[r²SCAN+rVV10] Nb2MgO4 [Pnnm, no. 58]: volume = 11.1 Å³/atom
[r²SCAN+D4] NbSI2 [C2, no. 5]: volume = 32.2 Å³/atom